orthorhombic CaGaO(BO3) (Ccc2)
functional: DFT-r2SCAN
static dielectric constant κ: 6.7

orthorhombic Y2ZrO5 (Pnma)
functional: DFT-r2SCAN
static dielectric constant κ: 20.3

tetragonal KNaLaNbO5 (P4/nmm)
functional: DFT-r2SCAN
static dielectric constant κ: 13.8

monoclinic MnTiO4 (P21/c)
functional: r2SCAN+U and HSE06
static dielectric constant κ: 49.6

Sr3GeN3 (R-3)
functional: DFT-r2SCAN
static dielectric constant κ: 15.8

tetragonal Sr2Ca2Sb2S (I4/mmm)
functional: r2SCAN and r2SCAN+rVV10
static dielectric constant κ: 26.3

YScCF2 (P3m1)
functional: DFT-r2SCAN
static dielectric constant κ: 27.1

triclinic CuRuF6 (P-1)
functional: PBEsol+U
static dielectric constant κ: 6.3

tetragonal BaLa2PtO5 (P4/mbm)
functional: DFT-r2SCAN
static dielectric constant κ: 29.6

monoclinic Ba2Ag(BO3)2 (C2/m)
functional: r2SCAN and HSE06
static dielectric constant κ: 10.2

monazite-type LaVO4
functional: DFT-r2SCAN
static dielectric constant κ: 15.2

hexagonal Ca3(BO3)As (P63/mmc)
functional: DFT-r2SCAN
static dielectric constant κ: 12.9

monoclinic Li2Fe(SO4)2 (P21/c)
functional: r2SCAN+U and HSE06
static dielectric constant κ: 5.8

tetragonal Li2CN2 (I4/mmm)
functional: DFT-r2SCAN
static dielectric constant κ: 5.0

triclinic C22H24CuN4O4 (P-1)
functional: r2SCAN+rVV10 and HSE06
static dielectric constant κ: 3.3

kieserite-type NiSeO4·H2O
functional: r2SCAN+U and HSE06
static dielectric constant κ: 5.9

monoclinic Ca2Ga2GeO7 (P21)
functional: DFT-r2SCAN
static dielectric constant κ: 14.1

monoclinic Mg(IO3)2 (P21)
functional: DFT-r2SCAN
static dielectric constant κ: 6.8

monoclinic CoP2O6 (C2/c)
functional: r2SCAN+U and HSE06
static dielectric constant κ: 5.8

monoclinic ZnTiAs2O6 (Cm)
functional: DFT-r2SCAN
static dielectric constant κ: 10.9

GaRuO4 (P21/c)
functional: r2SCAN and PBEsol+U
static dielectric constant κ: 30.2

AgCuHgSiS4 (I-4)
functional: DFT-r2SCAN
static dielectric constant κ: 13.8

hexagonal BaFe4O7 (P63/m)
functional: r2SCAN+U and HSE06
static dielectric constant κ: 14.5

ZnTe (P63mc)
functional: r2SCAN and r2SCAN+rVV10
static dielectric constant κ: 10.2
experiment: ZnTe (zincblende): static permittivity 10.1 (unclamped)

double perovskite LiPr2OsO6
functional: r2SCAN and HSE06
static dielectric constant κ: 18.6

orthorhombic GaSbS3 (Pnma)
functional: r2SCAN and r2SCAN+rVV10
static dielectric constant κ: 34.2

spodiosite-type Ca2(PO4)Cl
functional: DFT-r2SCAN
static dielectric constant κ: 8.6

tetragonal CuZn2GaTe4 (I-42m)
functional: r2SCAN and r2SCAN+rVV10
static dielectric constant κ: 11.5

monoclinic CoB2O4 (C2/c)
functional: r2SCAN+U and HSE06
static dielectric constant κ: 8.8

hexagonal Y2O3 (P-3m1)
functional: DFT-r2SCAN
static dielectric constant κ: 18.8
experiment: Y2O3 (cubic, Ia-3): static permittivity 15

triclinic BaPd(IO3)4 (P1)
functional: DFT-r2SCAN
static dielectric constant κ: 8.6

CaNiGe2O6 (C2/c)
functional: r2SCAN+U and HSE06
static dielectric constant κ: 9.0